Computed values

We ran r2SCAN+SOC on Ca substituting for Sn in L12 Ni3Sn [Pm-3m] (1 in 8) and found that its substitution energy is 1.56 eV.